U2NiC3 (P4/nmm) | DFT (r2SCAN) | cell volume per atom 12.7 Å3/atom
CsTlBr3 (Fm-3m) | HSEsol | cell volume per atom 38.5 Å3/atom
Zr2IBr3 (P2_1/m) | r2SCAN+rVV10 | cell volume per atom 27.6 Å3/atom
Sr2CrRuO6 (Cmc2_1) | DFT (r2SCAN) | cell volume per atom 12.3 Å3/atom